{"compound": "Cr1 Hf1 N3 Zr1", "space_group": "#44", "system": "P = 4 GPa", "method": "DFT (PBEsol)", "remark": "doubtful", "longest distance from Cr to its first shell of neighbours [Å]": 1.764, "change in volume [%]": -1.431}
{"compound": "C1 Cr2 N1 Nb1 Ru1", "space_group": "#6", "system": "ε_biax = +1% in the (001) plane", "method": "DFT (PBE)", "longest distance from Cr to its first shell of neighbours [Å]": 1.972, "strain normal to the (001) plane [%]": -0.709}
{"compound": "Cr2 Fe2 Ti1 Zr1", "space_group": "#38", "method": "DFT (PBE)", "longest distance from Cr to its first shell of neighbours [Å]": 2.502}
{"compound": "VCrH", "space_group": "Cm", "system": "+4.5% biaxial strain in the (001) plane", "method": "DFT (PBE)", "longest distance from Cr to its first shell of neighbours [Å]": 1.746, "strain normal to the (001) plane [%]": -3.915}